Calculated properties

crystal; system; functional; remark; result
reaction Ru(EtCp)(dmpd)* → Ru(dmpd)* + (EtCp)* on Ru(10-15) precovered with 5.9 CO per nm²; 1.69 nm² cell, dmpd: 2,4-dimethylpentadienyl; harmonic transition-state theory on r²SCAN+rVV10//rev-vdW-DF2; "the same calculation in rev-vdW-DF2 missed its lab check on clean surfaces' barriers; no saddle was found on the path; may be too fast, as any rise to the separated fragments isn't counted"; "log₁₀ of the forward rate constant k_f (s⁻¹) at 200 °C 11.1; log₁₀ of the forward rate constant k_f (s⁻¹) at 300 °C 11.8; log₁₀ of the forward rate constant k_f (s⁻¹) at 400 °C 12.2"
reaction Rh(EtCp)(cod)* → Rh(cyclo[CH2CH2CHCHCH2CHCHCH])(EtCp)* + H* on Rh(111) precovered with 7.6 O per nm²; 1.57 nm² cell, cod: 1,5-cyclooctadiene; harmonic transition-state theory on RPBE//rev-vdW-DF2; "includes a transfer of charge that depends on the cell, and is probably overstated; the layer has a lower arrangement that the search missed; the layer rearranges into a higher form than its reference, and a lower one may exist; the search may have missed a lower arrangement of the layer; may be too fast, as any rise to the separated fragments isn't counted; the reactant is unbound in this method, so this means little"; "log₁₀ of the forward rate constant k_f (s⁻¹) at 200 °C -3.5; log₁₀ of the forward rate constant k_f (s⁻¹) at 300 °C -0.8; log₁₀ of the forward rate constant k_f (s⁻¹) at 400 °C 1.1"
reaction MoCp2Cl2* → MoCpCl2* + (Cp)* on Mo(110) precovered with 14.3 Al per nm²; 1.75 nm² surface supercell; harmonic transition-state theory on RPBE//rev-vdW-DF2; "only an estimate, as no saddle converged; may be too fast, as any rise to the separated fragments isn't counted"; "log₁₀ of the forward rate constant k_f (s⁻¹) at 200 °C 2.8; log₁₀ of the forward rate constant k_f (s⁻¹) at 300 °C 4.5; log₁₀ of the forward rate constant k_f (s⁻¹) at 400 °C 5.7; log10 γ at 300 °C, γ = reaction probability per gas-surface collision -9.4"
elementary step Ir(CH2CHCH2)(CO)3* → Ir(CO)3* + CH2CHCH2* on Ir(211) in the presence of 2.2 preadsorbed CH2CHCH2 per nm²; 1.82 nm² surface supercell; harmonic transition-state theory on optB88-vdW//rev-vdW-DF2; "the same calculation in rev-vdW-DF2 missed its lab check on clean surfaces' barriers; it may split as it lands; only an estimate, as no saddle converged; may be too fast, as any rise to the separated fragments isn't counted"; "log₁₀ of the forward rate constant k_f (s⁻¹) at 200 °C 7.8; log₁₀ of the forward rate constant k_f (s⁻¹) at 300 °C 8.7; log₁₀ of the forward rate constant k_f (s⁻¹) at 400 °C 9.3"